Calculated properties

Substitutional Ti on the Lu site in zircon-type LuPO4 (site fraction 1/6) was studied in PBEsol, where its cell spin magnetic moment equals 0.999 Bohr magnetons and its maximum spin magnetic moment on a single atom equals 0.893 Bohr magnetons.

A neutral H interstitial defect in NiO (R-3m) (simulation box of 28 atoms) was studied in PBEsol (remark: doubtful: the moment doesn't fit the electron count, so bands are partly filled on this k-mesh), where its cell spin magnetic moment equals 0.803 Bohr magnetons and its maximum spin magnetic moment on a single atom equals 1.261 Bohr magnetons.

Within PBEsol, a neutral B vacancy in MgB2TiO6 (R-3) (40-atom cell) is found to have a cell spin magnetic moment of 3 Bohr magnetons and a maximum spin magnetic moment on a single atom of 0.359 Bohr magnetons.

Within PBEsol, a neutral N interstitial in wurtzite GaN (P63mc) (36-atom cell) is found to have a cell spin magnetic moment of 1 Bohr magnetons and a maximum spin magnetic moment on a single atom of 0.264 Bohr magnetons.